DFT results

crystal & symmetry & case & method & remark & result \\
\hline
tetragonal TaP & I4$_1$md, No. 109 & substrate-free layer, 0.57 nm thick, parallel to the (001) plane, asymmetric slab of 4 atomic layers, ordered Cl adlayer (9 atoms/nm²) on the Ta-terminated top surface & PBEsol + non-self-consistent spin-orbit coupling on rescaled r²SCAN geometries & - & DOS(E$_F$) normalised by the number of atoms in the conductor 0.644 states/(eV atom) \\
CH$_3$CH$_2$CH$_2$C on the Al-terminated (10$\bar{1}$1) surface of Ni$_2$Al$_3$ & - & - & rev-vdW-DF2 & this method missed its lab check & formation energy (reference species: CH$_4$(g), H$_2$(g)) 2.05 eV \\